DFT results

With RPBE on rescaled r2SCAN geometries, we obtain for F interstitial migration in trigonal V2N [P-31m, No. 162] (remark: not checked against measurements; reaching this path from the most stable site may cost more) an Em in the (001) plane (w/o ZPE) of 0.49 eV and a migration energy Em within the (001) plane including r2SCAN ZPE of 0.49 eV.